{"formula": "KBaBi", "sg": "Pnma", "xc": "HSE06+D3", "magnetic moment [μB/atom]": 0.0}
{"formula": "Li3LuF6", "sg": "P312", "xc": "r²SCAN+rVV10", "magnetic moment [μB/atom]": 0.0}
{"formula": "LuHg2", "sg": "P6/mmm", "xc": "r²SCAN", "magnetic moment [μB/atom]": 0.0}
{"formula": "Rh3Te4", "sg": "Cmce", "xc": "r²SCAN+rVV10", "magnetic moment [μB/atom]": 0.0}
{"formula": "Be10P2Se7", "sg": "I-4m2", "xc": "r²SCAN+rVV10", "magnetic moment [μB/atom]": 0.0}
{"formula": "Cu2MgTe2", "sg": "P-3m1", "xc": "r²SCAN+rVV10", "magnetic moment [μB/atom]": 0.0}
{"formula": "LiIrSn2", "sg": "Fm-3m", "xc": "GGA-PBEsol", "magnetic moment [μB/atom]": 0.0}
{"formula": "AgHfF5", "sg": "I-4", "xc": "GGA-PBEsol", "magnetic moment [μB/atom]": 0.0}